Simulation summary

Ge5Si (Imm2), (100) surface, 6.0 Å film, hydrogen-capped
functional: LDA
surface energy referenced to the bulk and molecular H2: 0.138 J/m2